{"formula": "cadmium lanthanum vanadium oxide (CdLa₂VO₆)", "sg": "R3̄", "case": "on the lattice of MgLa2VO6", "xc": "HSE", "minimum optical phonon frequency ω_min at the Γ point (imaginary modes negative) [1/cm]": -100.4}
{"formula": "strontium barium bromide (SrBaBr₂)", "sg": "R3̄m", "xc": "GGA-PBEsol", "minimum optical phonon frequency ω_min at the Γ point (imaginary modes negative) [1/cm]": 25.59}
{"formula": "tin telluride (SnTe)", "sg": "R3̄m", "case": "+1.5% biaxial strain in the (0001) plane, other dimensions held", "xc": "r²SCAN+rVV10", "minimum optical phonon frequency ω_min at the Γ point (imaginary modes negative) [1/cm]": 48.64}
{"formula": "V-Ga compound VGa", "sg": "Cmcm", "xc": "MACE-MPA-0 (machine-learned potential)", "minimum optical phonon frequency ω_min at the Γ point (imaginary modes negative) [1/cm]": 72.31}
{"formula": "Ti2CoIr3", "sg": "R-3m", "xc": "r²SCAN", "remark": "doubtful: the cells may be in different spin or electronic states, so their differences needn't come from the stated change", "minimum optical phonon frequency ω_min at the Γ point (imaginary modes negative) [1/cm]": -105.2}
{"formula": "strontium magnesium fluoride (SrMg₂F₆)", "sg": "P3̄1m", "xc": "vdW-DF-cx", "minimum optical phonon frequency ω_min at the Γ point (imaginary modes negative) [1/cm]": 91.10}
{"formula": "yttrium gallium telluride (YGaTe₃)", "sg": "Cmc2₁", "xc": "PET-OMat-S+D3(BJ) (machine-learned potential)", "minimum optical phonon frequency ω_min at the Γ point (imaginary modes negative) [1/cm]": 27.34}
{"formula": "LuLaN2", "sg": "R-3m", "xc": "SevenNet-l3i5 (machine-learned potential)", "minimum optical phonon frequency ω_min at the Γ point (imaginary modes negative) [1/cm]": 79.42}
{"formula": "Ta-Nb compound Ta₃Nb₄", "sg": "I4/mmm", "xc": "r²SCAN", "minimum optical phonon frequency ω_min at the Γ point (imaginary modes negative) [1/cm]": 37.10}
{"formula": "BaSr3AsGe3", "sg": "Pmm2", "xc": "r²SCAN", "remark": "doubtful: the k-mesh, or the interpolation on it, may be too coarse", "minimum optical phonon frequency ω_min at the Γ point (imaginary modes negative) [1/cm]": 41.43}
{"formula": "Ta2TiCN2", "sg": "Ama2", "xc": "SevenNet-l3i5 (machine-learned potential)", "minimum optical phonon frequency ω_min at the Γ point (imaginary modes negative) [1/cm]": 102.3}
{"formula": "cubic antiperovskite Ca₃AuN", "xc": "optB86b-vdW", "minimum optical phonon frequency ω_min at the Γ point (imaginary modes negative) [1/cm]": 70.44}
{"formula": "cadmium yttrium lead oxide (CdY₂PbO₆)", "sg": "R3", "case": "on the lattice of CdBi2PbO6", "xc": "SevenNet-l3i5 (machine-learned potential)", "minimum optical phonon frequency ω_min at the Γ point (imaginary modes negative) [1/cm]": 62.41}
{"formula": "Ca-Zr-Ir compound CaZrIr₂", "sg": "P4/mmm", "xc": "HSE", "minimum optical phonon frequency ω_min at the Γ point (imaginary modes negative) [1/cm]": 89.85}
{"formula": "TiNbRu3Ga", "sg": "Amm2", "case": "-3% uniaxial strain along [001]", "xc": "PET-OMat-S (machine-learned potential)", "minimum optical phonon frequency ω_min at the Γ point (imaginary modes negative) [1/cm]": 127.5}
{"formula": "In₂AlAsSb₂", "sg": "I4̄m2", "xc": "r²SCAN", "minimum optical phonon frequency ω_min at the Γ point (imaginary modes negative) [1/cm]": 49.82, "lattice thermal conductivity (κxx + κyy + κzz)/3 at 300 K [W m-1 K-1]": 15.56, "κph(300 K) perpendicular to the c axis [W m-1 K-1]": 17.18, "κl,avg (300 K, no isotope scattering) [W m-1 K-1]": 15.66}